formula & space group & case & theory & remark & result & experiment \\
\hline
Ca3MnV4(PO4)8 & C2/m & - & r2SCAN+U & - & B0 83 GPa & - \\
Rh3AuZn4 & Pmmm & (001) surface plane & the study of adsorption in the RPA (on RPBE's orbitals and structures) & - & energy of on-top CO relative to the most favourable alternative site in the random-phase approximation -0.31 eV; RPA site energy difference for adsorbed H (atop minus most favorable other site) 0.34 eV & - \\
Sm3WO7 & C2221 & - & DFT-r2SCAN & - & density 8.08 g/cm³; decomposition energy ΔEd (compound minus competing phases) 46 meV/atom & - \\
PbGeS2 & P21/c & - & r2SCAN+rVV10 & - & ΔHf -0.5 eV atom⁻¹ & - \\
Th5Bi3 & P63/mcm & - & r2SCAN+rVV10 & - & ΔHf -0.5 eV atom⁻¹ & - \\
rhombohedral barium cerate & - & - & r2SCAN+rVV10 & - & density 6.36 g/cm³; decomposition energy ΔEd (compound minus competing phases) -33 meV/atom; atomization energy per atom 6.50 eV atom⁻¹ & BaCeO3 (tetragonal perovskite): density 6.363 g/cm³ (theoretical density) \\
Ti20Ta4C12N & P-3m1 & - & DFT-r2SCAN & - & net magnetic moment μ 0.0 Bohr magnetons per atom & - \\
HfNbC2 & R-3m & (10-14) surface & RPBE & - & DFT (RPBE) adsorption energy for H* 0.05 eV & - \\
Zr3H & P6322 & treated as non-magnetic & DFT-r2SCAN & - & atomic volume 18 Å³ per atom & - \\
Sc3P2S & Immm & (010) surface & DFT-PBEsol & - & E_surf 0.8 J/m2 & - \\
Mg5ZnO6 & C2/m & - & a search for surface states (r2SCAN) & may differ on a face or cut of like energy & calculated extent of unoccupied surface states into the band gap 0.76 eV; calculated extent of occupied surface states into the band gap 0.12 eV; calculated energy range of the band gap covered by surface states 0.89 eV & - \\
Zn5Se4S & I-4m2 & (001) surface plane & DFT-r2SCAN & - & E_surf 0.6 J/m2 & - \\
YCu4Ga & Cmmm & - & RPA on RPBE's orbitals, for r2SCAN's lowest face & - & surface energy in the random phase approximation 1.56 J/m2 & - \\
Cs2UO4 & I4/mmm & (001) surface & r2SCAN+rVV10 & - & E_surf 0.2 J/m2 & - \\
Hf2Ti2N3 & C2/m & - & r2SCAN+rVV10 & - & ΔHf -1.8 eV atom⁻¹ & - \\
CdHfO3 (cadmium hafnate) & R-3 & - & DFT-HSE06 & - & calculated energy band gap 4.6 eV & - \\
K2Pd2Sn & P-3m1 & - & DFT-r2SCAN & - & density 3.66 g/cm³; decomposition energy ΔEd (compound minus competing phases) -10 meV/atom; atomization energy per atom 2.97 eV atom⁻¹; Fermi-level density of states 0.59 per eV per atom & - \\
FeCo & Fd-3m & - & DFT-r2SCAN & - & net magnetic moment μ 2.3 Bohr magnetons per atom & FeCo (Pm-3m): saturation moment per atom 2.42 μB (ordered alloy) \\
AgZnGaTe3 & I-42d & - & r2SCAN+rVV10 & - & ΔHf -0.4 eV atom⁻¹ & - \\
Cd2GeSiP4 & I-4 & - & G0W0 with spin-orbit coupling & - & calculated energy band gap 2.1 eV & - \\
MnCo3B4 & Pm & no spin & DFT-r2SCAN & - & ΔHf -0.2 eV atom⁻¹ & - \\
SrGeSe2 & P21/c & - & r2SCAN+rVV10 & - & atomic volume 27 Å³ per atom & - \\
Bi2GeS4 & R-3m & - & vdW-DF3-opt2 & - & atomic volume 24 Å³ per atom & - \\
HfNb5C6 & C2/m & isolated Cl solute atom & DFT-r2SCAN & - & E_sol(Cl_C) 1.49 eV; ΔH_sol(Cl on C site) at saturation 3.57 eV; volume change per Cl atom substituting for C 12.7 Å3 & - \\
VCo4Be3 & P4/mmm & - & DFT-r2SCAN & - & net magnetic moment μ 0.0 Bohr magnetons per atom & - \\
Zr5Al3 & I4/mcm & (210) surface & DFT-r2SCAN & - & work function φ 4.0 eV & Zr5Al3 (phase not stated): work function 3 eV (1550 K, approximate) \\
Ag2HgO2 & P43212 & - & DD-RSH-CAM with spin-orbit coupling & - & calculated energy by which the lowest direct gap exceeds the band gap with the DD-RSH-CAM functional 0.00 eV & - \\
MnAl2Si & P42/mnm & - & r2SCAN+rVV10 & - & ΔHf -0.2 eV atom⁻¹ & - \\
Tb2Ni2Zn & Immm & (112) surface plane, treated as non-magnetic & DFT-PBEsol & - & E_surf 1.3 J/m2 & - \\
cubic rubidium selenide & - & (111) surface plane & DFT-r2SCAN & - & valence band maximum below the vacuum level 3.1 eV & - \\
Pb4ZnTiNb2O12 & Pm & neutral O monovacancy (VO), at the O-rich extreme & DFT-r2SCAN & - & defect formation enthalpy ΔHf 3.7 eV & - \\
Sc7Pt2S2 & C2/m & - & DFT-r2SCAN & - & net magnetic moment μ 0.0 Bohr magnetons per atom & - \\